Task: estimate the HSE06 hybrid DFT result for KGe3AsP2 (Pmc21).
Answer: theoretical minimum vertical gap between the valence and conduction bands 1.93 eV and theoretical Eg^SOC 1.62 eV

Task: estimate the HSE06 hybrid DFT result for Cr₂F₆OV₂ (No. 227).
Answer: theoretical minimum vertical gap between the valence and conduction bands 2.16 eV

Q: What does HSE06 hybrid DFT give for Cl₈H₂NaTc (No. 12)?
A: The theoretical minimum vertical gap between the valence and conduction bands is 0.59 eV.

Task: estimate the HSE06 hybrid DFT result for Rb3Bi3USe8 (R-3m).
Answer: theoretical minimum vertical gap between the valence and conduction bands 2.16 eV

Task: estimate the r2SCAN+U result for VF₃ (vanadium trifluoride) (No. 14).
Answer: theoretical minimum vertical gap between the valence and conduction bands 1.31 eV

Q: What does HSE06 hybrid DFT give for BaSnTe₃ (No. 12)?
A: The theoretical minimum vertical gap between the valence and conduction bands is 1.14 eV, the theoretical Eg^SOC is 0.92 eV and the theoretical direct band gap with SOC is 0.92 eV.

Q: What does r2SCAN+rVV10 give for BiCl₄In (No. 15)?
A: The theoretical minimum vertical gap between the valence and conduction bands is 2.74 eV and the theoretical Eg^SOC is 1.88 eV.

Q: What does HSE06 hybrid DFT give for Cd(NO₃)(OH)·H₂O (No. 61)?
A: The theoretical minimum vertical gap between the valence and conduction bands is 5.21 eV and the theoretical Eg^SOC is 5.21 eV.

Task: estimate the HSE06 hybrid DFT result for Fr5AuPoO2 (P4/mmm).
Answer: theoretical minimum vertical gap between the valence and conduction bands 1.67 eV, theoretical Eg^SOC 1.47 eV and theoretical direct band gap with SOC 1.49 eV

Task: estimate the HSE06 hybrid DFT result for Pb(SeH)Br (C2/m).
Answer: theoretical minimum vertical gap between the valence and conduction bands 2.46 eV, theoretical Eg^SOC 2.06 eV and theoretical direct band gap with SOC 2.16 eV

Q: What does HSE06 hybrid DFT give for NaSiBO4 (P63)?
A: The theoretical minimum vertical gap between the valence and conduction bands is 7.47 eV and the theoretical Eg^SOC is 7.47 eV.

Q: What does HSE06 hybrid DFT give for CeCs₂P₂S₇ (No. 5)?
A: The theoretical minimum vertical gap between the valence and conduction bands is 3.34 eV.

Task: estimate the HSE06 hybrid DFT result for Au₂Bi₂NaRb₃ (No. 6).
Answer: theoretical minimum vertical gap between the valence and conduction bands 1.14 eV, theoretical Eg^SOC 0.75 eV and theoretical direct band gap with SOC 1.06 eV

Q: What does HSE06 hybrid DFT give for MnO₄Sb (No. 60)?
A: The theoretical minimum vertical gap between the valence and conduction bands is 2.18 eV and the theoretical Eg^SOC is 2.18 eV.

Q: What does HSE06 hybrid DFT give for I₄SnV (No. 12)?
A: The theoretical minimum vertical gap between the valence and conduction bands is 2.57 eV and the theoretical Eg^SOC is 2.51 eV.

Task: estimate the HSE06 hybrid DFT result for Ba₂CuOP (No. 11).
Answer: theoretical minimum vertical gap between the valence and conduction bands 1.33 eV and theoretical Eg^SOC 1.33 eV

Q: What does HSE06 hybrid DFT give for LiBaSF (P4/nmm)?
A: The theoretical minimum vertical gap between the valence and conduction bands is 4.62 eV and the theoretical Eg^SOC is 4.58 eV.

Q: What does HSE06 hybrid DFT give for Br₂FLa₂N (No. 72)?
A: The theoretical minimum vertical gap between the valence and conduction bands is 3.76 eV and the theoretical Eg^SOC is 3.74 eV.

Q: What does HSE06 hybrid DFT give for K₂P₂S₇Sm (No. 5) (remark: 4f levels left out)?
A: The theoretical minimum vertical gap between the valence and conduction bands is 3.33 eV.

Task: estimate the HSE06 hybrid DFT result for C₇H₈Cl₂O₄ (No. 5).
Answer: theoretical minimum vertical gap between the valence and conduction bands 5.34 eV and theoretical Eg^SOC 5.31 eV

Q: What does HSE06 hybrid DFT give for C₆H₅IO (No. 14)?
A: The theoretical minimum vertical gap between the valence and conduction bands is 3.56 eV, the theoretical Eg^SOC is 3.23 eV and the theoretical direct band gap with SOC is 3.53 eV.

Task: estimate the HSE06 hybrid DFT result for Ba₃Bi₄Mg₂ (No. 12).
Answer: theoretical minimum vertical gap between the valence and conduction bands 0.21 eV

Task: estimate the HSE06 hybrid DFT result for Ba10N5Cl4F (R-3m).
Answer: theoretical minimum vertical gap between the valence and conduction bands 1.86 eV and theoretical Eg^SOC 1.85 eV

Task: estimate the HSE06 hybrid DFT result for BaLiNdS₃ (No. 62) (remark: 4f levels left out).
Answer: theoretical minimum vertical gap between the valence and conduction bands 2.70 eV

Q: What does HSE06 hybrid DFT give for Cu₂GeMnS₂Te₂ (No. 42)?
A: The theoretical minimum vertical gap between the valence and conduction bands is 0.98 eV and the theoretical Eg^SOC is 0.98 eV.

Q: What does r2SCAN meta-GGA give for N₄Na₂NbP (No. 82)?
A: The theoretical minimum vertical gap between the valence and conduction bands is 3.17 eV.

Task: estimate the r2SCAN+rVV10 result for HfNaRbS₃ (No. 15).
Answer: theoretical minimum vertical gap between the valence and conduction bands 2.61 eV and theoretical Eg^SOC 2.50 eV

Q: What does HSE06 hybrid DFT give for AgCrF₂O₂ (No. 11)?
A: The theoretical minimum vertical gap between the valence and conduction bands is 1.90 eV.

Task: estimate the HSE06 hybrid DFT result for AgAsBr₆Cs₂ (No. 225).
Answer: theoretical minimum vertical gap between the valence and conduction bands 2.63 eV and theoretical Eg^SOC 1.37 eV

Task: estimate the HSE06 hybrid DFT result for BaF₆Rb (No. 200).
Answer: theoretical minimum vertical gap between the valence and conduction bands 4.41 eV

Task: estimate the r2SCAN+U result for Cs₂MnO₈Zr₃ (No. 160).
Answer: theoretical minimum vertical gap between the valence and conduction bands 3.18 eV

Q: What does GW (G0W0@r2SCAN) give for BaMnAsF (P4/nmm)?
A: The theoretical minimum vertical gap between the valence and conduction bands is 1.84 eV, the theoretical Eg^SOC is 1.78 eV, the quasi-particle pole strength at the valence band top is 0.73 and the quasiparticle residue at the bottom of the conduction band is 0.75.